Calculated properties

aqueous cleavage of the Si-O bond of SiF2-O in the ring SiF2O(SiH2O)4 (a cluster model of SiO2) by HF2⁻, 3 further explicit waters, etchant at 1 mol/L, associative path; PBE0-D3(BJ)/SMD//B3LYP-D4 (remark: this method missed its lab check); maximum Gibbs energy rise from the reactants or any minimum to a later transition state at 25 °C: 34.0 kJ mol⁻¹; log10 k (Eyring, per bond, k in s⁻¹, 25 °C, 1 M etchant): 6.8